Calculated properties

With r2SCAN0, we obtain for In3 Ru1 (space group #136) (at the r2SCAN geometry) a computed band gap of 1.29 eV.
Calculations on matlockite-type PbBrF with LAK yield an elastic constant C33 of 39.5 GPa, an elastic constant C44 of 18.9 GPa and an elastic constant C66 of 26.3 GPa.
Calculations on Al1 Ge1 Na1 (space group #129) with revPBE+D3 yield a lattice constant a of 4.094 Å and a lattice constant c of 7.226 Å. Experiment gives Al1 Ge1 Na1 (P4/nmm) a = 4.163, c = 7.415 Å (anti-PbFCl type, single crystal, single-crystal XRD).
With LAK, we obtain for F6 Gd1 K3 (space group #14) (remark: without LO-TO splitting) a highest zone-center phonon of 462 cm⁻¹.